DFT results

We ran DD-PBE0 on HSE06 geometries on a vacancy on the O sublattice adjacent to a Sr substitutional on Hf in monoclinic HfO2 (No. 14) (+1 charge state, spin-1/2, at the O site with 3 Hf neighbors at an average distance of 2.08 Å, near-C1 symmetry) (remark: this charge is never the stable one) and found that its integrated spin density summed over all Hf sites is -0.03 electrons, its integrated spin density summed over all O sites is 1.02 electrons and its integrated spin density summed over all Sr sites is 0.01 electrons.

We ran B2GP-PLYP-D3(BJ)//ωB97X-D3(BJ) on the gas-phase dissociative ionization e⁻ + ScH(iPr)2 → ScH(iPr)⁺ + iPr + 2 e⁻ (remark: not checked against measurements) and found that its thermochemical threshold at 0 K is 8.32 eV.

We ran r2SCAN+rVV10 on magnesium and niobium co-doped o-HfO2 (Pbcn), dopant contents 3.12% Mg and 6.25% Nb of cation sites (fully relaxed, single Hf29Nb2MgO64 SQS) and found that its mean Bader net atomic charge on niobium is 2.91 e, its mean Bader net atomic charge on hafnium is 2.74 e, its mean Bader net atomic charge on magnesium is 1.77 e and its mean Bader net atomic charge on oxygen is -1.36 e.

When C_i near the a-HfO2/a-InGaZn4O7 interface (1.1 Å into the amorphous InGaZn4O7 from interface 2, bonded to 3 O at charge +4, bonded to 1 In + 2 O at charge 0) is calculated with DFT-HSE06 (remark: one site in one model; shallow levels aren't counted; its depth differs with its charge), the stable charge state across the a-InGaZn4O7 band gap is 4 e.

When a single Co adatom on one pseudomorphic layer of Ni grown on Cu(111) is calculated with DFT-PBEsol (remark: the added element's arrangement is assumed), the adatom–Ni bond length (shortest) at the most stable site is 2.19 Å, the height above the topmost atom of the clean surface at the most stable adsorption site is 1.53 Å, the Bader charge q in the most favorable site is 0.20 e, the adatom local spin magnetic moment, magnitude, by Hirshfeld analysis at the energetically most favourable site is 2.18 Bohr magnetons and the hcp-hollow energy minus fcc-hollow energy is -0.083 eV.

When the reaction Mo(CH2CHCH2)4* + O* → Mo(CH2CHCH2)3(CH2CHCH)* + OH* on Mo(110) precovered with 9.1 O per nm² (1.75 nm² cell) is calculated with harmonic transition-state theory on RPBE//rev-vdW-DF2 (remark: may be too fast, as any rise to the separated fragments isn't counted), the log10 of the site-normalized forward rate constant in s⁻¹ at unit coverages, 200 °C is -5.7, the log10 of the site-normalized forward rate constant in s⁻¹ at unit coverages, 300 °C is -2.4 and the log10 of the site-normalized forward rate constant in s⁻¹ at unit coverages, 400 °C is 0.0.

We ran DFT-r2SCAN on Cu diffusion by exchange with a vacancy in cubic NiSi2 (No. 225) (occupying the Ni lattice site, associated with a missing Ni atom) (remark: not checked against measurements) and found that its Eb(solute–vacancy), with Eb > 0 for attraction is 0.12 eV.

When Ge on La's site next to Si on La's site in hexagonal La2O3 (P-3m1) (charge -1, spin 1/2, about C1 symmetry, nucleus: O with 1 Ge at 1.95 Å and 3 La at 2.40 to 2.43 Å, 1.95 Å from the atom with the most spin) is calculated with DFT-HSE06 (remark: this charge is never the stable one), the p-projected spin magnetization within the atom's PAW sphere is 0.032 electrons.